Computed values

| crystal | symmetry | method | remark | energy of formation [eV/atom] |
|---|---|---|---|---|
| Co<sub>3</sub>IrSi<sub>8</sub> | C2/m, #12 | RPBE | doubtful: it includes the strain energy of another functional's geometry | -0.36 |
| InGaAlSb<sub>3</sub> | Cm, #8 | SCAN | doubtful: it includes the strain energy of another functional's geometry | -0.19 |